Ca2Pd2Si in Immm by PBEsol -> formation energy from the elements -0.78 eV per atom
YIn2Te2S2 in Cm by r2SCAN -> formation energy from the elements -1.00 eV per atom
monoclinic K2CdSiS3Te in Cm, #8 by PET-MAD-S 1.6 (machine-learned potential) -> formation energy from the elements -0.99 eV per atom
tetragonal Na2Mg2SbBi in P4mm, #99 by r2SCAN -> formation energy from the elements -0.59 eV per atom
orthorhombic LiNO2 in Amm2, #38 by LAK -> formation energy from the elements -0.89 eV per atom [measured: LiNO2 (phase not stated): formation enthalpy = -372.4 kJ/mol, or -0.9649 eV/atom (298 K)]
Sn2ZnO3 in P21/m by SevenNet-l3i5 (machine-learned potential) -> formation energy from the elements -1.15 eV per atom
monoclinic HfSnZrSe5Te in Cm, #8 by HSE06+D3(BJ) (remark: doubtful: it includes the strain energy of another functional's geometry) -> formation energy from the elements -1.04 eV per atom
tetragonal Na2MgZnAs2 in P-4m2, #115 by PET-OMAD-S (machine-learned potential) -> formation energy from the elements -0.52 eV per atom
Sc3RuLiAg in I4/mmm by PBEsol -> formation energy from the elements -0.31 eV per atom
hexagonal Hf3PtAl3Si2 in P-62m, #189 by HSE06 (remark: doubtful: it includes the strain energy of another functional's geometry) -> formation energy from the elements -0.78 eV per atom
Ba2AsTaO6 in Fm-3m by LDA (remark: doubtful: it includes the strain energy of another functional's geometry) -> formation energy from the elements -2.88 eV per atom
rhombohedral Ti2GaC in R3m, #160 by RPA@r2SCAN -> formation energy from the elements -0.76 eV per atom
tetragonal KLiZnSe2 in I-4m2, #119 by RPA@r2SCAN -> formation energy from the elements -1.26 eV per atom
Ga2Y2BN5 in Imm2 by HSE06 -> formation energy from the elements -0.55 eV per atom
trigonal Ga5In3N8 in P3m1, #156 by r2SCAN+rVV10 -> formation energy from the elements -0.42 eV per atom
tetragonal Ca3GaN3 in P4/mmm, #123 by PBEsol -> formation energy from the elements -0.78 eV per atom
triclinic KAgZnSeS in P-1, #2 by optB88-vdW -> formation energy from the elements -0.79 eV per atom
monoclinic Li4H2O2BrCl in Pm, #6 by SevenNet-l3i5 (machine-learned potential) -> formation energy from the elements -1.58 eV per atom
monoclinic AlGaNb2O8 in Cm, #8 by r2SCAN+D3(BJ) (remark: doubtful: it includes the strain energy of another functional's geometry) -> formation energy from the elements -2.83 eV per atom
LaTiNi2Zn in I-4m2 by r2SCAN -> formation energy from the elements -0.28 eV per atom
ilmenite-type ZnTiO3 in R-3 by r2SCAN+rVV10 -> formation energy from the elements -2.71 eV per atom [measured: formation enthalpy = -309.1 kcal/mol, or -2.681 eV/atom (298 K)]
tetragonal AgCuZnSnTe4 in I-4, #82 by LDA (remark: doubtful: it includes the strain energy of another functional's geometry) -> formation energy from the elements -0.13 eV per atom
tetragonal SrMgAuSi2 in I-4m2, #119 by r2SCAN+D3(BJ)-ATM -> formation energy from the elements -0.54 eV per atom
YScCd in I4mm by SevenNet-l3i5 (machine-learned potential) -> formation energy from the elements -0.21 eV per atom
rhombohedral WAu4 in R-3m, #166 by optB88-vdW -> formation energy from the elements 0.18 eV per atom
rhombohedral Ti2Cu3Ga in R-3m, #166 by PBEsol -> formation energy from the elements -0.22 eV per atom
ZrCuGe in P63/mmc by SOGGA -> formation energy from the elements -0.65 eV per atom
tetragonal SrIr2Si2 in I4/mmm, #139 by r2SCAN -> formation energy from the elements -0.96 eV per atom
tetragonal NbPdPt in I4mm, #107 by HSE06 -> formation energy from the elements -0.72 eV per atom
monoclinic HfMo2TiN2 in Pm, #6 by vdW-DF-cx (remark: doubtful: it includes the strain energy of another functional's geometry) -> formation energy from the elements -1.02 eV per atom
trigonal BaMgPH in P3m1, #156 by optB88-vdW -> formation energy from the elements -1.00 eV per atom
orthorhombic Ca3GeO in Imma, #74 by MACE-MPA-0 (machine-learned potential) -> formation energy from the elements -1.63 eV per atom